Simulation summary

Q: What does optB86b-vdW give for Ge$_4$PbSi$_2$Sn in #8 (remark: doubtful: it includes the strain energy of another functional's geometry)?
A: The formation energy referenced to the Cm phases of SnSiGe$_2$ and PbSiGe$_2$ is 2.760 meV per atom.